DFT results

formula	space group	theory	result
ZrTiSi2	Pmn21	PBE	V/N 16.4 Å^3/atom
NiFeC2O6	No. 148	r2SCAN	DOS near E_F (about ±0.4 eV) 0.272 states/eV per atom; spin polarization near E_F -100 %; highest spin magnetic moment among all atomic sites 3.519 μB